| Formula | System | Theory | Remark | Result |
|---|---|---|---|---|
| a free-standing (100) film of 8 cation layers cut from tetragonal (P42/nmc) Hf0.5Zr0.5O2 | indexed on a 3.6 × 3.6 × 5.2 Å cell, Hf and Zr in alternate planes, with 5 H2O taken up on each face per 37 Å² cell | r2SCAN+rVV10 | not checked against measurements; it may have no barrier to the lower form; some molecules are loosely bound and turn easily; sensitive to the arrangement of H; only metastable; the k-mesh can miss a band edge | ionisation energy I (mean of top and bottom faces) 5.96 eV; E_ea averaged over the two sides 1.27 eV |
| unsupported 6-cation-layer ZrO2 (001) slab cleaved from the antipolar Pbca phase | indices based on a 10.1 × 5.3 × 5.1 Å unit cell, F substituted for 2 O per 53 Å² on each face, 2 F per O removed | r2SCAN+rVV10 | not checked against measurements; the k-mesh can miss a band edge | ionisation energy I (mean of top and bottom faces) 8.43 eV; E_ea averaged over the two sides 3.95 eV; theoretical VBM–CBM gap (counting any surface states) 4.47 eV |
| unsupported 4-cation-layer slab model of the rutile (P42/mnm) TiO2 (110) surface | 2×1 cell with per-face substitution 1 × (3 O ⟶ 2 N), 38 Å² cell area | one-shot HSE06 on r2SCAN+rVV10 orbitals and geometries | this method missed its lab check; the k-mesh can miss a band edge | ionisation potential from the bulk valence band maximum averaged over the two faces 7.23 eV |